Task: estimate the WC result for LaNiGa5 (space group P4/mmm).
Answer: density of states N(E) averaged over approximately EF ± 0.2 eV 0.416 states/eV per atom

Q: What does TPSS give for WGeSi (space group I4mm)?
A: The density of states N(E) averaged over approximately EF ± 0.2 eV is 0.151 states/eV per atom and the average vF is 5.141 10⁵ m/s.

Task: estimate the HSE06 result for Hf2TaS3Te3 (space group P3m1).
Answer: density of states N(E) averaged over approximately EF ± 0.2 eV 0.288 states/eV per atom

Task: estimate the r²SCAN result for Zn3Ag (space group P-6m2) (remark: doubtful).
Answer: density of states N(E) averaged over approximately EF ± 0.2 eV 0.201 states/eV per atom and average vF 12.23 10⁵ m/s

Q: What does PBEsol give for Ba2AlSi3 (space group Imm2) (at the lattice parameters of Ca2AlSi3)?
A: The density of states N(E) averaged over approximately EF ± 0.2 eV is 0.470 states/eV per atom, the Drude plasma energy ħω_p averaged over directions is 3.064 eV and the ρ0λ averaged over transport directions is 22.28 10⁻¹⁶ Ω m².

Task: estimate the HSE06 result for MnPt5 (space group Cmmm) (ε_biax = +2% in the (010) plane, all other strains zero).
Answer: density of states N(E) averaged over approximately EF ± 0.2 eV 0.440 states/eV per atom, spin polarisation near the Fermi level 5.04 %, maximum local spin moment 4.397 μ_B, strain energy 17.03 meV atom⁻¹ and mean in-plane stress (negative in compression) 8.651 GPa

Q: What does LDA give for MnFe7N2 (space group I4/mmm) (remark: not the ground state)?
A: The density of states N(E) averaged over approximately EF ± 0.2 eV is 1.211 states/eV per atom, the spin polarisation near the Fermi level is -29.31 % and the maximum local spin moment is 2.951 μ_B.

Q: What does r²SCAN+SOC give for HfNb2N (space group P4/nmm) ((001)-plane biaxial strain: +3%) (remark: doubtful: the average over energy may be far from the value at the Fermi level itself, and can even change the other way)?
A: The density of states N(E) averaged over approximately EF ± 0.2 eV is 0.624 states/eV per atom.

Q: What does r²SCAN give for PbGeSi3 (space group R3m)?
A: The density of states N(E) averaged over approximately EF ± 0.2 eV is 0.120 states/eV per atom.

Task: estimate the HSE06 result for Nb2BC (space group Amm2).
Answer: density of states N(E) averaged over approximately EF ± 0.2 eV 0.311 states/eV per atom and average vF 7.365 10⁵ m/s

Task: estimate the LDA (VWN) result for W2CoIr3 (space group R-3m) (remark: not the ground state).
Answer: density of states N(E) averaged over approximately EF ± 0.2 eV 1.357 states/eV per atom, spin polarisation near the Fermi level -7.46 % and maximum local spin moment 0.573 μ_B

Q: What does HSE06 give for PtTiGa (space group P63/mmc)?
A: The density of states N(E) averaged over approximately EF ± 0.2 eV is 0.688 states/eV per atom.